RPBE on r2SCAN geometries run on AlSc in Pm-3m, No. 221, dissolved Ge, Δμ_i ≤ 0 and vacancy E_f ≥ 0 as the only bounds on the rich limits, no limits from other compounds (remark: the same calculation in r2SCAN missed its lab check; this route is in doubt) finished: equilibrium activation energy of diffusion by Sc vacancies, from its most stable site (Sc-rich) = 3.97 eV, equilibrium activation energy of diffusion by Al vacancies, from its most stable site (Sc-rich) = 2.56 eV, equilibrium activation energy of diffusion by Sc vacancies, from its most stable site (Al-rich) = 1.37 eV, equilibrium activation energy of diffusion by Al vacancies, from its most stable site (Al-rich) = 3.42 eV